First-principles data

At the DFT-PBEsol level, YScN2 (space group P3m1) (-1% biaxial strain in the (0001) plane) shows a lattice parameter a of 3.270 Å, a cell parameter along the c axis of 16.25 Å, a D_calc of 5.361 g/cm3, a ⟨d_NN⟩ of 2.308 Å, a shortest Sc–X distance (X in the first shell) of 2.275 Å and a longest Sc–neighbour distance in the first coordination sphere of 2.279 Å. According to PBE0, Te₂Ta₂Se₉ (space group Fdd2, No. 43) has a calculated E_g (direct) of 1.665 eV. At the DFT-PBE level, HfSi₂C₃ (space group P3m1, No. 156) shows a reciprocal of the direction-averaged inverse hole effective mass of 0.325 m_0. At the DFT-PBE level, L12 Rh₃Ta (space group Pm3̄m, No. 221) (remark: doubtful: it includes the strain energy of another functional's geometry) shows a ΔE_f of -0.59 eV atom⁻¹. According to MACE-MPA-0 (machine-learned potential), Mo₂V₂Ge₃Si₅ (space group Amm2, No. 38) has a G_Hill of 136.5 GPa, a modulus of elasticity (Hill average) of 331.2 GPa, a Poisson's ratio (Voigt–Reuss–Hill average) of 0.213, a longitudinal sound velocity v_l (polycrystalline) of 7.563 km/s, a S-wave velocity of the polycrystalline material of 4.564 km/s and a Debye temperature derived from elastic moduli of 626.7 K. According to DFT-PBEsol, Al₄NPSb₂ (space group R3m, No. 160) has a ΔE_f of -0.14 eV atom⁻¹. At the MS2 level, a freestanding sheet of In₆Se₅S (remark: doubtful) shows a reciprocal of the direction-averaged inverse hole effective mass of 3.896 m_0. According to PET-OMAD-S (machine-learned potential), Ag3Zn (space group Pm-3m) has a longitudinal sound velocity v_l (polycrystalline) of 3.970 km/s, a S-wave velocity of the polycrystalline material of 1.915 km/s and a Debye temperature derived from elastic moduli of 254.9 K. At the SevenNet-0 (machine-learned potential) level, ZnNiLa₂S₆ (space group R3̄, No. 148) (biaxial ε_∥ = +3%, (0001) plane) shows a ΔE vs. the undeformed cell of 11.89 meV/atom and a mean in-plane stress (negative in compression) of 3.268 GPa. According to RPBE, Ni₂SrAs₂ (space group I4/mmm, No. 139) (biaxial ε_∥ = +3%, (001) plane) has a wavenumber of the lowest-lying optical phonon at the Brillouin zone centre (negative if imaginary) of 44.51 cm^-1. At the DFT-PBEsol level, YGaAl2N4 (space group P-42m) (on the lattice of InGaAl2N4) shows a ⟨d_NN⟩ of 1.940 Å and an avg. NN distance at the Y site (4 neighbors) of 2.145 Å. At the PET-MAD-S 1.6 (machine-learned potential) level, PtNi3Al4 (space group P4/mmm) (+5.4% shear strain between [001] and [110]) shows a ΔE vs. the undeformed cell of 12.48 meV/atom and a tangential stress of 5.956 GPa.